Computed values

At the r²SCAN+rVV10 level, a gain peak (mostly the Ge-H stretch of GeH bonded to three Ge) in the infrared difference spectrum (after less before, reacting groups only, field normal to the surface, 20 cm-1 line width) of the step O-H* + MoO2Cl2 → O-MoO2Cl* + HCl on 2×1-reconstructed (100) face of germanium with each row consisting of identically oriented OH–Ge–Ge–H dimers (cell covering 1.3 square nanometres) (remark: not checked against measurements; this method's intensities are noisy on Si and Ge, and weak ones by twofold or more; the product may have lower forms) shows an IR intensity gained per cell (single-line equivalent at equal height) of 4.4 km/mol.
At the r²SCAN+rVV10 level, a gain peak (mostly the antisymmetric deformation of CH3 bonded to C) in the infrared difference spectrum (after less before, reacting groups only, field normal to the surface, 20 cm-1 line width) of the step N-H* + Hf(MeCp)2Me(OMe) → N-Hf(MeCp)2(OMe)* + CH4 on NH2/NH-terminated β-Si3N4(0001) (6.0 NH2 nm⁻², 6.0 NH nm⁻²) (cell covering 1.5 square nanometres) (remark: not checked against measurements; the product may have lower forms) shows an IR intensity gained per cell (single-line equivalent at equal height) of 12 km/mol.
At the r²SCAN+rVV10 level, a gain peak (mostly the antisymmetric C-H stretch of CH3 bonded to N) in the infrared difference spectrum (after less before, reacting groups only, field normal to the surface, 20 cm-1 line width) of the step Si-H* + Hf(NEtMe)4 → Si-Hf(NEtMe)3* + HNEtMe on Si(111), with one H on each top Si atom (1.2 nm² cell) (remark: not checked against measurements; this method's intensities are noisy on Si and Ge, and weak ones by twofold or more; the product may have lower forms) shows an IR intensity gained per cell (single-line equivalent at equal height) of 40 km/mol.
According to r²SCAN+rVV10, a gain peak (mostly the antisymmetric C-H stretch of CH3 bonded to N) in the infrared difference spectrum (after less before, reacting groups only, field normal to the surface, 20 cm-1 line width) of the step O-H* + Hf(NEtMe)4 → O-Hf(NEtMe)3* + HNEtMe on SiO2(101) (α-cristobalite, 4.9 single silanols/nm²) (cell covering 1.6 square nanometres) (remark: not checked against measurements; the product may have lower forms) has an IR intensity gained per cell (single-line equivalent at equal height) of 37 km/mol.
At the r²SCAN+rVV10 level, a gain peak (mostly the antisymmetric C-H stretch of CH3 bonded to Si) in the infrared difference spectrum (after less before, reacting groups only, field normal to the surface, 20 cm-1 line width) of the step O-H* + SiMe3Cl → O-SiMe3* + HCl on hydroxylated m-HfO2(-111) with 2.3 terminal and 2.3 bridging OH groups per nm² (cell covering 1.3 square nanometres) (remark: not checked against measurements; the product may have lower forms) shows an IR intensity gained per cell (single-line equivalent at equal height) of 13 km/mol.
According to r²SCAN+rVV10, a gain peak (mostly the bend of OH bonded to two Al and Hf) in the infrared difference spectrum (after less before, reacting groups only, field normal to the surface, 20 cm-1 line width) of the step O-HfCl3* + H2O → O-HfCl2(OH)* + HCl (earlier: HfCl4 binds at O-H and loses Cl as HCl) on hydroxylated α-Al2O3(0001) surface with 15.3 bridging OH groups per nm² (cell covering 1.4 square nanometres) (remark: not checked against measurements; the product may have lower forms) has an IR intensity gained per cell (single-line equivalent at equal height) of 52 km/mol.
At the r²SCAN+rVV10 level, a gain peak (mostly the symmetric N-H stretch of weakly hydrogen-bonded NH2 bonded to Al; the higher in wavenumber of 2 such) in the infrared difference spectrum (after less before, reacting groups only, field normal to the surface, 20 cm-1 line width) of the step N-H* + MoO2Cl2 → N-MoO2Cl* + HCl on AlN(10-10) with all Al on-top sites singly occupied by NH2 and all N on-top sites by H (cell covering 0.9 square nanometres) (remark: not checked against measurements; the product may have lower forms) shows an IR intensity gained per cell (single-line equivalent at equal height) of 7.2 km/mol.